DFT results

At the ωB97M-V//ωB97X-D3(BJ) level, the gas-phase dissociation Mg(OH)(OtBu)⁻ → Mg(OtBu) + OH⁻ (remark: not checked against measurements) shows a reaction energy for dissociation at 0 K of 3.27 eV. At the harmonic transition-state theory on RPBE//rev-vdW-DF2 level, the reaction Rh(Cp)* → Rh* + (Cp)* on Rh(111) (remark: DFT didn't follow the whole path) shows a log10(kf/s⁻¹) at 200 °C of -1.6, a log10(kf/s⁻¹) at 300 °C of 0.7, a log10(kf/s⁻¹) at 400 °C of 2.3 and a log10(k_rev/s⁻¹) at 300 °C, per site at unit coverages of 7.6. According to scalar-relativistic ωB97M-V, an isolated neutral Ti–Ru atom pair (lowest electronic state found, head-on collision, by centre-of-mass energy) (remark: not checked against measurements) has a distance of closest approach at 1 eV of 1.491 Å, a distance of closest approach at 3 eV of 1.447 Å, a distance of closest approach at 10 eV of 1.347 Å, a distance of closest approach at 30 eV of 1.201 Å, a distance of closest approach at 100 eV of 0.994 Å and a distance of closest approach at 300 eV of 0.796 Å. According to ωB97M-V//r²SCAN+rVV10, the reaction NH3(g) + C2H5* → NH2* + C2H6(g) (exchange with a surface group; the molecule's H atom bonds to the surface group's C atom, and the rest of the molecule stays on the surface) at a surface Ga atom on H/GaN(0001), with the reaction site excluded from the H coverage (H on three top atoms in four, a neighbouring Ga bears H, 1.05 nm² cell) (remark: not checked against measurements) has an E_ads of the unreacted molecule (negative = bound) of -1.94 eV, a ΔE_rxn from the separated reactants to the separated products of -0.58 eV, an energy change from separated reactants to products still adsorbed on the surface of -1.10 eV and a desorption energy E_des (gaseous product) of 0.53 eV. According to DFT (r2SCAN), an interstitial O2 molecule in 5:1:6 amorphous In-Ga-Zn oxide (ratio In:Ga:Zn) (at a site beside a void where it rests at charge 0 as a triplet O2 molecule, with O bonded to In at 2.64 Å, and O bonded to Zn at 2.29 Å, Zn at 2.38 Å) (remark: a learned potential made the glass; not checked against measurements, and a related check on crystals missed; one site in one model; includes a lasting rearrangement of the glass) has an effective correlation energy U of -0.05 eV. At the ωB97X-D3(BJ) level, the gas-phase oxidative addition RhCp + CH3OH → RhH(CH3O)Cp shows a Rh Hirshfeld charge (product) of 0.33 e. According to DFT (PBEsol), the band of the umbrella of CH3 bonded to C (2 modes per cell) at the reacting site after the step O-H* + Hf(MeCp)2Me(OMe) → O-Hf(MeCp)2(OMe)* + CH4 on hydroxylated α-Al2O3(0001) with a bridging OH density of 15.3 nm⁻² (1.4 nm² cell) (remark: not checked against measurements; the product may have lower forms) has an absolute IR intensity A per cell (E-field perpendicular to the surface) of 0.0 km/mol. At the r²SCAN+rVV10 level, Ca-doped wurtzite Al0.75Sc0.25N with 6.25% cation substitution and compensating N vacancies on 2.08% of N sites (stress-free, one quasi-random Al33Sc12Ca3N47 cell, single domain) (remark: not checked against measurements) shows an elastic stiffness constant C11 of 276 GPa, an elastic stiffness constant C12 of 138 GPa, an elastic stiffness constant C13 of 113 GPa, an elastic stiffness constant C33 of 208 GPa and an elastic stiffness constant C44 of 97 GPa. According to rev-vdW-DF2, hexafluorobutadiene adsorbed on bare Ru(0001) (coverage 0.99 per nm², intact) (remark: the same calculation in r2SCAN+rVV10 missed its lab check) has an adsorption energy E_ads (negative = exothermic) of -2.57 eV. According to rev-vdW-DF2, CH3C(CH3)NC(CH3)(O)O adsorbed on Cu(111) (remark: this method missed its lab check) has an E_f (vs. CH4(g), NH3(g), H2O(g), H2(g)) of 5.55 eV. At the DFT (PBEsol) level, rutile-structured TiO2 ((110) film at 0% biaxial strain, space group I212121, the ideal rutile cell's axes a ≤ b, single domain at 0 K and fixed strain) (remark: the same calculation in r2SCAN+rVV10 missed its lab check; its symmetry isn't settled; undoped rutile TiO2 comes out much too soft) shows a ⟨εs⟩ of 494, a static dielectric constant εs normal to the film plane of 291, a static dielectric tensor component εaa of 292, a static εr along b of 292 and a zero-frequency relative permittivity for E ∥ c of 900. According to PBEsol ΔSCF on r²SCAN+rVV10 geometries, a C atom (bonded to 3 H and C; one of 2 alike) of intact adsorbed iPrOH on bare amorphous InGaZnO4 (coverage 0.86 per nm²) (remark: its lab check passed, but had no case like this; one small patch, and a learned potential made the glass) has an EB(C 1s) (adsorbate-free surface E_vac = 0, calibrated to one experimental line) of 290.54 eV. At the harmonic transition-state theory on rev-vdW-DF2 level, CH2C(O)CHC(CH2)O* dissociation to CH2C(O)CHC(CH)O* + H* at the (111) surface of molybdenum (remark: this method missed its lab check on barriers) shows a log10(kf/s⁻¹) at 200 °C of 4.6, a log10(kf/s⁻¹) at 300 °C of 6.1, a log10(kf/s⁻¹) at 400 °C of 7.1 and a log10(k_rev/s⁻¹) at 300 °C, per site at unit coverages of 5.1. At the LC-ωPBE-D3(BJ)/SMD//B3LYP-D4 level, the aqueous cleavage of the Si-F bond of Si(OSiH3)2(OH)-F (a cluster model of fluorinated SiO2) by OH⁻ (3 further explicit waters, etchant at 1 mol/L, associative path) (remark: this method missed its lab check) shows a Gibbs energy change ΔG for forming the prereaction complex from the separated reactants at 25 °C of -25.0 kJ/mol, a free energy of activation from the separated reactants to the first transition state at 25 °C (Si–O bond formation with 2 hydrogen transfers) of 39.9 kJ/mol, a G_rel of the intermediate (adduct, 25 °C, separated reactants as reference) of -19.2 kJ/mol, a Gibbs free energy change ΔG on going from the separated reactants to the second TS (Si–F scission) at 25 °C of -7.5 kJ/mol and a relative free energy of the product complex (PC) at 25 °C, with the sum of the isolated reactants set to zero of -31.5 kJ/mol. At the DD-r²SCAN level, the vanadium interstitial in zinc blende SiGe (an ordered alloy, net spin 2 μB at charge +1 and 1 μB at charge 0, in a metastable form at charge +1) (remark: the spin is unsure; from an extrapolated curve; such barriers missed their lab check, and real ones can be far lower) shows a classical electron capture barrier at charge +1 from the configuration coordinate diagram of 0.12 eV and a hole capture barrier Eb (classical, CCD, initial charge state q = 0) of 1.81 eV. According to PBEsol + Landauer transport, the stack of fcc copper (111) topped by CaSi2 (11-20) in its R-3m phase (listed from the bottom up, matched at 12:1 surface cells, strained by up to 1.4%, each crystal's close-packed rows turned from the last one's by 1°) (remark: the same calculation in r2SCAN missed its lab check on sharp joins of pure metals; an idealized interface) has an areal resistance of 4.50 fΩ m², an average reflection probability R for electrons incident from the lower Cu side of 87.7 %, a mean electron reflection probability for incidence from the upper CaSi2 of 36.2 % and a Landauer G/A of 0.1375 ×10¹⁵ S/m².